Calculated properties

| crystal | symmetry | case | theory | remark | formation energy [eV] |
|---|---|---|---|---|---|
| tetragonal lanthanum platinum palladium boride La$_{2}$Pt$_{2}$Pd$_{4}$B | I4/mmm | La$_\text{i}^{0}$ defect, 36-atom cell, from the pure elements | PBEsol | - | 3.79 |
| tetragonal lanthanum palladium aluminum silicide La$_{2}$Pd$_{3}$AlSi$_{4}$ | P$\bar{4}$m2 | H$_\text{i}^{0}$ defect, 40-atom cell, from the pure elements | PET-OMAD-S (machine-learned potential) | - | 0.33 |
| CaMg2La | Fm-3m | neutral Ca vacancy, 32-atom cell, from the pure elements | r2SCAN+SOC | doubtful: it includes the strain energy of another functional's geometry | 1.97 |
| Ba2Pd6GeAs | R-3m | neutral As-on-Pd antisite, 30-atom cell, from the pure elements | PET-OMAD-S (machine-learned potential) | - | 0.36 |
| monoclinic Ga$_{6}$PAs$_{4}$Sb | Pm | Sb$_\text{As}^{0}$ defect (site 4 of 4), 24-atom cell, from the pure elements | SCAN | doubtful: it includes the strain energy of another functional's geometry | 0.75 |
| V2Co2Zn | P4/mbm | neutral Zn vacancy, 30-atom cell, from the pure elements | PBEsol | - | 2.30 |
| tetragonal Li$_{2}$HOCl | P4mm | V$_\text{Li}^{0}$ defect, 40-atom cell, from the pure elements | LDA | doubtful: it includes the strain energy of another functional's geometry | 4.95 |
| TiNbW2N4 | Pmm2 | neutral W vacancy (site 1 of 2), 32-atom cell, from the pure elements | PET-OMAD-S (machine-learned potential) | - | -0.51 |
| tetragonal lanthanum yttrium rhodium silicide LaYRh$_{4}$Si$_{4}$ | P4/mmm | V$_\text{Y}^{0}$ defect, 40-atom cell, from the pure elements | HSE06 | doubtful: it includes the strain energy of another functional's geometry | 4.82 |
| Ga4AlAs4Sb | R3m | neutral Al-on-Ga antisite (site 4 of 4), 30-atom cell, from the pure elements | PET-OMAD-S (machine-learned potential) | - | -0.23 |
| tetragonal TiRh$_{4}$Al$_{3}$ intermetallic | P4/mmm | V$_\text{Al}^{0}$ defect (site 3 of 3), 32-atom cell, from the pure elements | HSE06 | doubtful: it includes the strain energy of another functional's geometry | 2.02 |
| rhombohedral NiLa$_{2}$Ba$_{2}$Te$_{2}$O$_{12}$ | R$\bar{3}$ | V$_\text{Ba}^{0}$ defect, 38-atom cell, from the pure elements | PBEsol | doubtful | 8.30 |
| In2GaP2As | Pm | neutral In vacancy (site 1 of 4), 24-atom cell, from the pure elements | r2SCAN+D4 | doubtful | 4.37 |
| tetragonal magnesium cadmium zinc telluride Mg$_{3}$Cd$_{2}$ZnTe$_{6}$ | P$\bar{4}$m2 | V$_\text{Cd}^{0}$ defect, 48-atom cell, from the pure elements | optB86b-vdW | doubtful: it includes the strain energy of another functional's geometry | 2.60 |
| trigonal Si$_{3}$C | P$\bar{3}$m1 | V$_\text{C}^{0}$ defect, 32-atom cell, Si-rich | PET-MAD-S 1.6 (machine-learned potential) | - | 1.17 |
| Hf2Ni3CuAl2 | P3m1 | neutral Al vacancy (next to 6 Ni), 32-atom cell, from the pure elements | HSE06 | doubtful: it includes the strain energy of another functional's geometry | 3.60 |
| Pd4Ag3Te | I4/mmm | neutral Ag-on-Te antisite, 32-atom cell, from the pure elements | r2SCAN+SOC | - | 0.24 |
| cubic lithium strontium niobium oxide Li$_{3}$SrNb$_{4}$O$_{12}$ | Im$\bar{3}$ | Sr$_\text{Li}^{0}$ defect, 40-atom cell, from the pure elements | SevenNet-0 (machine-learned potential) | - | -0.60 |
| trigonal SrSiV$_{2}$O$_{8}$ | P$\bar{3}$ | Vac$_\text{O}^{0}$ defect (3-fold site), 36-atom cell, from the pure elements | r2SCAN | - | 4.55 |
| hexagonal iridium boride IrB$_{3}$ | P6$_{3}$/mmc | V$_\text{B}^{0}$ defect (6-fold site), 32-atom cell, Ir-rich | LDA | doubtful: it includes the strain energy of another functional's geometry | 0.81 |
| rhombohedral potassium lithium iridium oxide KLi$_{6}$IrO$_{6}$ | R$\bar{3}$m | O$_\text{i}^{0}$ defect, 28-atom cell, from the pure elements | r2SCAN+D3(BJ)-ATM | doubtful: it includes the strain energy of another functional's geometry | 0.75 |
| orthorhombic tantalum tungsten sulfide TaW$_{3}$S$_{8}$ | Imm2 | V$_\text{W}^{0}$ defect (site 1 of 2), 24-atom cell, from the pure elements | r2SCAN+D3(BJ) | - | 6.24 |
| monoclinic ordered InP$_{0.75}$As$_{0.125}$Sb$_{0.125}$ | Pm | As$_\text{i}^{0}$ defect, 32-atom cell, from the pure elements | GAM | doubtful: it includes the strain energy of another functional's geometry | 3.46 |
| tetragonal Ba$_{2}$Sr$_{2}$Cu intermetallic | P4/mmm | Sr$_\text{Ba}^{0}$ defect (14-fold site), 30-atom cell, from the pure elements | MACE-MPA-0 (machine-learned potential) | - | -0.04 |